[r2SCAN+rVV10] iridarsenite (iridium diarsenide): magnetic moment = 0.0 μB/atom
[r2SCAN+U] KV3Si2O9 (space group P63/mmc, no. 194): magnetic moment = 0.0 μB/atom